According to r²SCAN, the (110) surface of Bi2SiO5 [Cmc21] (ending in Bi over O) has a surface energy of 0.8 J/m2.
At the DD-RSH-CAM level, the V_O defect in cubic Ge(SeO3)2 [Pa-3, #205] shows a transition level above valence band (-1/-2) of 5.96 eV and a transition level below conduction band (-1/-2) of 0.99 eV.
According to r2SCAN+rVV10 with HSE06 band edges, the Te_Cd defect in tetragonal MgCdTe2 [I-42d, #122] (optimal growth conditions for forming the defect) (remark: further charges may be stable) has a formation energy with Fermi level in mid gap of 1.63 eV.
According to r2SCAN+rVV10 with HSE06 band edges, the Ga_Ge defect in monoclinic Sc2GeTe4 [C2/m, #12] has a unpaired electrons (charge 0) of 1 and a unpaired electrons (charge -1) of 0.00.